Computed values

PBEsol predicts that Co1 Fe1 Mn2 (Fm3̄m) (lattice parameters set to FeCoPd₂ values) has a mean distance to the nearest neighbour of 2.574 Å and a mean distance from the Mn site to its 8 nearest neighbours of 2.574 Å.
PBE+D3(BJ) gives WMo3S8 (P-6m2) a calculated band gap of 0.77 eV.
CHGNet 0.3.0 (machine-learned potential) gives body-centered cubic Ni (remark: doubtful: the cell is unstable against strain in DFT) an elastic constant C11 of 143.1 GPa, an elastic constant C12 of 213.4 GPa and an elastic constant C44 of 114.5 GPa.
PBE predicts that ordered W₀.₈₇₅Mo₀.₁₂₅ (P4̄m2) has a density of states within about 0.2 eV of the Fermi level of 0.388 states/eV per atom.
PBEsol gives ordered Zr₀.₂₅Hf₀.₇₅Si₂ (Amm2) a density of states within about 0.4 eV of the Fermi level of 0.246 states/eV per atom.
rev-vdW-DF2 predicts that Mo4 S5 Se1 Te2 (Cm) (-0.75% isotropic strain within the (100) plane) has a longest distance from Mo to its first shell of neighbours of 2.717 Å and a strain normal to the (100) plane of 0.428 %.
TPSS gives Mo1 S4 V1 (P6̄m2) a calculated band gap of 0.00 eV.
PET-OMat-S (machine-learned potential) predicts that Ge1 Hf1 Si1 V1 (Pmm2) has a volume of 16.2 Å³ per atom.
HSE06 predicts that As3 Ga2 In1 (P6₃mc) has a calculated band gap of 0.39 eV.
HSE06 predicts that Mo1 Si6 W2 (C222) (+2.4% isotropic strain within the (001) plane) has a calculated smallest direct gap of 0.737 eV.
r²SCAN+D3(BJ) predicts that S1 Se1 Ta1 (R3m) (remark: doubtful) has a density of states within about 0.2 eV of the Fermi level of 0.747 states/eV per atom.
PBEsol predicts that ordered Ge₀.₅Si₀.₅O₂ (Cmmm) has a lowest optical phonon at the zone centre (negative if imaginary) of 181.6 cm⁻¹, a mean electronic relative permittivity of 3.886 and a long-wavelength refractive index (mean over directions) of 1.971.
r2SCAN gives Co1 Mn1 Ni1 Pd1 (Pmmm) (+1% isotropic strain within the (001) plane) a density of states within about 0.2 eV of the Fermi level of 0.531 states/eV per atom, a spin polarisation near the Fermi level of -48.91 % and a largest spin moment on one atom of 3.730 μB.
r2SCAN gives Ir2 Ta1 W1 (P4/mmm) (remark: doubtful: it includes the strain energy of another functional's geometry) an energy of formation of -0.47 eV per atom.
PBEsol gives Ba1 O6 Sr1 Ti2 (P4/mmm) (+1.5% isotropic strain within the (001) plane) an energy relative to the unstrained cell of 5.694 meV/atom and a mean in-plane stress, positive in tension of 5.163 GPa.
HSEsol predicts that OsPAs (Pmn21) has a calculated band gap of 1.35 eV.